amorphous InZnO_x (In/Zn = 1/5), O atom (bonded to 1 In and 3 Zn; 3.09 Å from the defect) at interstitial H (charge -1; as a hydroxyl; nearest metals Zn at 2.5 Å, Zn at 2.5 Å, Zn at 2.5 Å, Zn at 2.6 Å and Zn at 3.1 Å) by r²SCAN (remark: such values missed their lab check; a learned potential made the glass; it may ionize in a larger cell; metals trap two of the electrons, and in HSE06 such forms are almost never as stable as charge +1) → quadrupole coupling C_Q of ¹⁷O 5.17 MHz, field-gradient asymmetry η 0.24
a-InGaZnO (In:Ga:Zn = 1:2:1), O atom (bonded to 1 In, 2 Ga and 1 Zn; 2.98 Å from the defect) at interstitial H (charge -1; as H on metal; nearest metals Ga at 1.5 Å, Ga at 2.6 Å, Ga at 2.8 Å, Ga at 3.4 Å and Zn at 3.4 Å) by HSE06 on r2SCAN geometries (remark: such values missed their lab check; a learned potential made the glass; usually not the lowest form at this charge; includes a lasting rearrangement of the glass; the sign means little, as η is near 1) → quadrupole coupling C_Q of ¹⁷O -2.50 MHz
amorphous In-Ga oxide (In:Ga = 2:1), O atom (bonded to 2 In and 2 Ga; 2.61 Å from the defect) at an O vacancy (charge 0; the missing O was bonded to 2 In and 1 Ga; nearest metals In at 1.7 Å, Ga at 1.9 Å, In at 2.4 Å, In at 3.4 Å and In at 3.4 Å) by HSE06 on r2SCAN geometries (remark: such values missed their lab check; a learned potential made the glass; it may ionize in a larger cell) → quadrupole coupling C_Q of ¹⁷O 2.07 MHz
amorphous InGaO_x (In/Ga = 1/5), O atom (bonded to 3 Ga at 1.86 to 1.89 Å), defect-free, quenched sample 3 by LAK on r2SCAN geometries (remark: such values missed their lab check; a learned potential made the glass) → quadrupole coupling C_Q of ¹⁷O 5.11 MHz